## freestanding (001)-oriented monoclinic HfO₂ (P21/c) thin film with a thickness of 6 cation layers, 2×1 cell, bare, doped with 2 Gd for Hf and 1 O vacancy per 53 Å² cell, dopants in the outermost cation layer
PBEsol on r2SCAN+rVV10 geometries results
remark: not checked against measurements; includes a lasting rearrangement of the host
dopant solution energy (bixbyite Gd₂O₃ consumed, monoclinic HfO₂ formed): -0.325 eV per Gd
doping-induced shift of the dopant-side vacuum level relative to the far-side vacuum level: -1.17 eV

## CH₃CHC adsorbed on Al-terminated theta-CuAl₂(001)
rev-vdW-DF2 results
q_ads (Bader): -1.69 e
adsorption-induced work function change at a coverage of one adsorbate per 1.46 nm²: -0.21 eV
ω_max of the adsorbate (harmonic): 3003 cm-1

## vacancy-compensated Al-doped Pca2₁ Hf₀.₅Zr₀.₅O₂, Al on 12.5% of cation sites and vacancies on 3.12% of O sites, (001) thin film under 0% epitaxial strain, equal biaxial, one Hf₁₄Zr₁₄Al₄O₆₂ SQS supercell, single-domain, Cartesian 1 along the longest lattice vector of the polar cell, 3 along +P with fluorite as the zero of polarization
GGA-PBEsol results
remark: not checked against measurements; the polar phase is strongly distorted; a more distorted form of the stress-free polar phase is lower; linear only in small strains
d33,f (clamped film, out-of-plane): -34.49 pm/V

## interstitial O in amorphous In-Zn oxide (In:Zn = 1:5), at a site where it rests at charge 0 as a peroxide ion, with O bonded to Zn at 1.96 Å, Zn at 2.01 Å, Zn at 2.17 Å, and O bonded to Zn at 2.05 Å, In at 2.20 Å
DD-PBE0 results
remark: a learned potential made the glass; not checked against measurements, and a related check on crystals missed; a single hole may be bound too weakly; one site in one model; a lower form of another sort isn't counted
effective two-electron correlation energy (U_eff): -0.92 eV

## β-Si₃N₄(0001) surface with OH and NH densities of 6.0 and 6.0 nm⁻², respectively, reaction aniline → NHPh* + H* (by N-H scission, opening one of the surface's Si-N bonds), 1.50 nm² slab cell, gas phase at 10 Pa
transition-state theory on HSE06-D3(BJ)//r2SCAN+rVV10 results
remark: r2SCAN+rVV10 missed its lab check on sticking probabilities; the product can fall back, so it assumes a further step that takes 1 s; the slab has a lower form; with estimated vibrations
lg(r_net / s⁻¹) per site, competing pathways excluded, T = 150 °C: -25.9
lg(r_net / s⁻¹) per site, competing pathways excluded, T = 250 °C: -23.6
lg(r_net / s⁻¹) per site, competing pathways excluded, T = 350 °C: -22.1
lg(r_net / s⁻¹) per site, competing pathways excluded, T = 450 °C: -21.1

## Mo in Im-3m, free-standing 1.12 nm thick (110) film, 5 atomic layers
PBEsol on rescaled r2SCAN geometries results
remark: this method missed its lab check on elements' work functions
Φ: 4.60 eV

## V_O near the interface of orthorhombic Hf₀.₅Zr₀.₅O₂ with its (100) face on amorphous SiO₂, 5.7 Å deep in the a-SiO₂ layer measured from interface 1, bonded to 2 Si
TASK results
remark: one site in one model; a metastable level in HSE06; includes a wider rearrangement of the stack; not converged with the cell's size; the same calculation in HSE06 missed its lab check
(+2/+1) charge transition level above the VBM of orthorhombic Hf₀.₅Zr₀.₅O₂: 2.92 eV
(+1/0) charge transition level above the VBM of orthorhombic Hf₀.₅Zr₀.₅O₂: 3.31 eV

## gas-phase reaction TaCl4(OSiH3) → TaCl3(OSiH3) + Cl
a collision-limit estimate on PBE0-D3(BJ) results
remark: not checked against measurements
log10 of the upper limit to the high-pressure-limit rate constant (s⁻¹) at 200 °C: -23.9
log10 of the upper limit to the high-pressure-limit rate constant (s⁻¹) at 300 °C: -16.7
log10 of the upper limit to the high-pressure-limit rate constant (s⁻¹) at 400 °C: -11.7

## the gas-phase dissociative electron attachment e⁻ + LaCl3 → LaCl2 + Cl⁻
r2SCAN-D4//ωB97X-D3(BJ) results
remark: not checked against measurements
thermodynamic threshold energy at 0 K: 1.69 eV

## gaseous InH(NMe2)⁻, singlet, anion of: (dimethylamido)hydridoindium
ωB97X-D3(BJ) results
In–H interatomic distance (central atom to ligand): 1.893 Å
R_In–N: 2.150 Å
H–In–N angle: 92 °

## the gas-phase protolysis Ni(CH2CHCH2)Cp + HCOOH → Ni(HCOO)Cp + CH3CHCH2
ωB97X-D3(BJ) results
standard entropy of activation at 298 K (p° = 1 bar) on the triplet surface with respect to infinitely separated reactants: -153.8 J/(mol K)
ZPE correction to ΔH‡ (triplet surface, relative to separated reactants): -10.8 kJ mol⁻¹

## interstitial Ge in amorphous Ta₂N, inserted into the largest voids, then relaxed, average over sites
r²SCAN results
remark: not checked against measurements; a learned potential made the glass; the glass settled further at some sites
incorporation energy with respect to bulk Ge: -0.34 eV

## HfO₂ in its polar orthorhombic Pca2₁ form with Ce replacing 12.5% of the cations, the dopants placed on neighbouring sites, variable-cell relaxation to zero stress, Hf₂₈Ce₄O₆₄ supercell
r2SCAN+rVV10 results
average volume per cation: 34.13 Å³
mean polar off-site displacement of the anion sublattice from fluorite: 0.267 Å

## gas-phase electron-impact dissociative ionization IrCl(CO)₂ + e⁻ → Cl⁺ + Ir(CO)₂ + 2e⁻
B2GP-PLYP-D3(BJ)//ωB97X-D3(BJ) results
remark: not checked against measurements
thermodynamic threshold energy at 0 K: 16.87 eV

## conversion of adsorbed Al(CH₃)₂ClF and adsorbed TiF₃ into adsorbed Ti(CH₃)F₃ and adsorbed Al(CH₃)ClF on Al-terminated Al₃Ti(110)
optB88-vdW//rev-vdW-DF2 results
remark: this method puts whole depositions too far uphill
ΔE of reaction with adsorbates at infinite separation: -0.60 eV

## 4H-SiC, Pt interstitial (Ptᵢ), μ_tot(q = +1) = 1 μB, μ_tot(q = 0) = 0 μB
DD-r2SCAN results
remark: such values missed their lab check
classical (Franck-Condon) emission energy for radiative electron capture at charge +1: 1.56 eV
vertical electron photoionization energy of the defect in charge state 0: 2.74 eV
vertical emission energy for radiative hole capture at charge state 0: 0.77 eV
vertical valence-band-to-defect transition energy, initial charge +1: 1.95 eV